Computed values

compound; symmetry; functional; density of states N(E) averaged over approximately EF ± 0.2 eV [states/eV per atom]; mean Fermi velocity ⟨vF⟩ [10⁵ m/s]
YPd2In; Fm-3m; BLYP; 0.553; 6.573